First-principles data

TiNb2V2N5 (P3m1)
functional: r2SCAN meta-GGA
remark: doubtful
phonon contribution to the basal-plane electrical resistivity at 300 K: 43.16 μΩ-cm
300 K lattice-scattering resistivity along c: 201.7 μΩ-cm
λ: 0.365
electron MFP at 300 K: 8.621 nm

barium strontium silver germanide (BaSrAgGe) (R3m)
functional: r2SCAN meta-GGA
remark: doubtful
phonon contribution to the basal-plane electrical resistivity at 300 K: 61.70 μΩ-cm
300 K lattice-scattering resistivity along c: 482.4 μΩ-cm
λ: 0.357
electron MFP at 300 K: 4.646 nm

NbCu2 (P6/mmm)
functional: r2SCAN meta-GGA
remark: doubtful
phonon contribution to the basal-plane electrical resistivity at 300 K: 33.49 μΩ-cm

VTiCN (P4/nmm)
functional: r2SCAN meta-GGA
phonon contribution to the basal-plane electrical resistivity at 300 K: 43.38 μΩ-cm
300 K lattice-scattering resistivity along c: 191.7 μΩ-cm
λ: 1.387
electron MFP at 300 K: 1.575 nm

La-Au-Zn-Ga compound LaAuZnGa2 (I-4m2)
functional: r2SCAN meta-GGA
phonon contribution to the basal-plane electrical resistivity at 300 K: 18.82 μΩ-cm
300 K lattice-scattering resistivity along c: 14.39 μΩ-cm
λ: 0.439
electron MFP at 300 K: 8.632 nm

Sr-Zn-Al compound SrZn2Al2 (I4/mmm)
functional: r2SCAN meta-GGA
phonon contribution to the basal-plane electrical resistivity at 300 K: 9.727 μΩ-cm
300 K lattice-scattering resistivity along c: 12.93 μΩ-cm
λ: 0.344
electron MFP at 300 K: 12.62 nm

Ru2GeZn (P4/mmm)
functional: r2SCAN meta-GGA
phonon contribution to the basal-plane electrical resistivity at 300 K: 15.87 μΩ-cm
300 K lattice-scattering resistivity along c: 18.77 μΩ-cm
λ: 0.678
electron MFP at 300 K: 4.312 nm

lanthanum rhodium germanide (LaRh2Ge2) (I4/mmm)
functional: DFT (PBEsol)
phonon contribution to the basal-plane electrical resistivity at 300 K: 39.30 μΩ-cm
300 K lattice-scattering resistivity along c: 14.78 μΩ-cm
λ: 0.377
electron MFP at 300 K: 7.474 nm

Mg-Pd-In compound Mg3Pd3In (R-3m)
functional: r2SCAN meta-GGA
phonon contribution to the basal-plane electrical resistivity at 300 K: 13.75 μΩ-cm
300 K lattice-scattering resistivity along c: 11.63 μΩ-cm
λ: 0.381
electron MFP at 300 K: 11.93 nm

Sc3GaN (P63/mmc)
functional: DFT (PBEsol)
remark: doubtful
phonon contribution to the basal-plane electrical resistivity at 300 K: 89.12 μΩ-cm
300 K lattice-scattering resistivity along c: 62.28 μΩ-cm
λ: 0.274
electron MFP at 300 K: 3.407 nm

Li-Y-Zn-Al compound LiY4Zn2Al (R-3m)
functional: r2SCAN meta-GGA
phonon contribution to the basal-plane electrical resistivity at 300 K: 78.76 μΩ-cm
300 K lattice-scattering resistivity along c: 98.48 μΩ-cm
λ: 0.475
electron MFP at 300 K: 2.562 nm

TaWPt6 (P-6m2)
functional: r2SCAN meta-GGA
phonon contribution to the basal-plane electrical resistivity at 300 K: 19.79 μΩ-cm
300 K lattice-scattering resistivity along c: 51.72 μΩ-cm
λ: 0.293
electron MFP at 300 K: 9.767 nm

Ca-Zn-Al-Ga compound Ca3ZnAl3Ga2 (P-62m)
functional: r2SCAN meta-GGA
phonon contribution to the basal-plane electrical resistivity at 300 K: 51.58 μΩ-cm
300 K lattice-scattering resistivity along c: 25.82 μΩ-cm
λ: 0.362
electron MFP at 300 K: 6.823 nm

TiP-type HfP (P63/mmc)
functional: r2SCAN meta-GGA
phonon contribution to the basal-plane electrical resistivity at 300 K: 23.70 μΩ-cm
300 K lattice-scattering resistivity along c: 42.04 μΩ-cm
λ: 0.250
electron MFP at 300 K: 9.683 nm

TiNbGeC (P-3m1)
functional: r2SCAN meta-GGA
phonon contribution to the basal-plane electrical resistivity at 300 K: 17.17 μΩ-cm
300 K lattice-scattering resistivity along c: 40.46 μΩ-cm
λ: 0.390
electron MFP at 300 K: 6.798 nm

Mg-Au compound MgAu3 (I4/mmm), in the TiAu3 lattice
functional: DFT (PBEsol)
phonon contribution to the basal-plane electrical resistivity at 300 K: 5.213 μΩ-cm
300 K lattice-scattering resistivity along c: 4.485 μΩ-cm
λ: 0.285
electron MFP at 300 K: 18.46 nm